Simulation summary

Mg3ZnO4 (space group R-3m), H substituting for O (next to 3 Mg and 3 Zn), 1 in 16 by GGA-PBEsol => lattice constant a 3.006 Å, lattice parameter c 29.46 Å, mean distance between the dopant and its 6 nearest neighbours 2.186 Å, relative change in volume per atom 1.748 %
ordered Mg0.75Cd0.25O (space group P4/mmm, #123), Cl_O (site 2 of 3), -1% biaxial strain in the (001) plane, 1/16 doping by SevenNet-l3i5 (machine-learned potential) => substitution energy E_sub 3.83 eV
ordered LiZnAs0.25P0.75 (space group P-43m, #215) by LDA => average electron effective mass 0.26 mₑ
ScTaB4 (space group Pmmm, #47), Hf_Sc, on 1 of 4 sublattice sites by GGA-PBE => substitution energy E_sub 0.07 eV
HfSeTe (space group P-6m2, #187), Ta_Hf (next to 6 Te), 25% Ta substitution by rev-vdW-DF2 => density of states N(E) averaged over approximately E_F ± 0.4 eV 0.533 states/eV per atom
Au3AsS3 (space group R3c, #161) by GGA-PBEsol => harmonic mean of the directional hole effective masses 0.761 mₑ, G_Hill 11.43 GPa, Young's modulus (Voigt–Reuss–Hill average) 31.03 GPa, elastic modulus C11 48.54 GPa, elastic modulus C12 24.44 GPa, elastic modulus C13 32.66 GPa
AlBAs₂ (space group R3m), zinc substituting for boron, site fraction 1/7 by GGA-PBE => substitution energy E_sub -1.22 eV
Sc2TiSiO7 (space group Cm, #8), (010) facet, 4.3 Å thin film by r²SCAN => ionization energy 5.52 eV